{"formula": "Cd4 S1 Se2 Te1", "sg": "Pmm2", "xc": "DFT-r2SCAN", "remark": "doubtful", "hole mass (harmonic mean over directions) [m_e]": 0.257}